cubic Mo3Ir [Pm-3n, #223] / GGA-PBEsol / total magnetic moment per atom 0.00 μB/atom
rhombohedral Hf2B2C [R-3m, #166] / r²SCAN / total magnetic moment per atom 0.00 μB/atom
orthorhombic Pb3La2Sn3S12 [Pmc21, #26] / r2SCAN+rVV10 / total magnetic moment per atom 0.00 μB/atom
monoclinic CuV2O6 [P21/c, #14] / r2SCANh / total magnetic moment per atom 0.00 μB/atom
monoclinic Lu2Ti2O7 [C2/m, #12] / HSE / total magnetic moment per atom 0.00 μB/atom
LaPd2B2C [I4/mmm] / r²SCAN / total magnetic moment per atom 0.00 μB/atom
rhombohedral Na3VOS3 [R3m, #160] / HSE06+D3 / total magnetic moment per atom 0.00 μB/atom
cubic Bi3Ti3O11 [Pn-3, #201] / GGA-PBEsol / total magnetic moment per atom 0.00 μB/atom